{"compound": "sinoite (disilicon dinitride oxide)", "system": "complex of antisite oxygen on the nitrogen sublattice and antisite nitrogen on the oxygen sublattice, charge -1, spin 1/2, about C1 symmetry, nucleus: O with 2 Si at 1.62 to 1.67 Å, part of the defect, 2.87 Å from the atom with the most spin", "method": "r2SCAN on HSE06 geometries", "remark": "this charge is never the stable one; in a test radical the isotropic part was over 25% off the all-electron value", "¹⁷O A_iso [MHz]": 0.19, "¹⁷O anisotropic hfi parameter (A∥ − a)/2 [MHz]": -0.15}
{"compound": "monoclinic zirconium(IV) oxide", "space_group": "P2₁/c, #14", "system": "complex of yttrium on the zirconium site and magnesium on the zirconium site, charge 0, spin 1/2, about C1 symmetry, nucleus: O with 1 O at 1.32 Å, 1 Mg at 2.30 Å and 1 Zr at 2.32 Å, with the most spin", "method": "PBEsol on HSE06 geometries", "¹⁷O A_iso [MHz]": -17.6, "¹⁷O anisotropic hfi parameter (A∥ − a)/2 [MHz]": -66.1, "site spin magnetisation (Voronoi-cell integration) [electrons]": 0.384}
{"compound": "zircon-type ZrSiO₄", "system": "complex of fluorine on the oxygen site and aluminum on the silicon site, charge -1, spin 1/2, about Cs symmetry, nucleus: O with 1 Si at 1.62 Å and 2 Zr at 2.15 to 2.34 Å, 2.34 Å from the atom with the most spin", "method": "r2SCAN on HSE06 geometries", "remark": "in a test radical the isotropic part was over 25% off the all-electron value", "¹⁷O A_iso [MHz]": 0.95, "¹⁷O anisotropic hfi parameter (A∥ − a)/2 [MHz]": -0.18}
{"compound": "magnesium monoxide", "system": "technetium on the magnesium site, charge 0, spin 1/2, about D4h symmetry, nucleus: O with 5 Mg at 2.03 to 2.09 Å and 1 Tc at 2.21 Å, 2.21 Å from the atom with the most spin, mean of 2 alike", "method": "PBEsol on HSE06 geometries", "¹⁷O A_iso [MHz]": 0.27, "¹⁷O anisotropic hfi parameter (A∥ − a)/2 [MHz]": 0.01, "C_Q(¹⁷O) [MHz]": -2.63, "site spin magnetisation (Voronoi-cell integration) [electrons]": -0.004}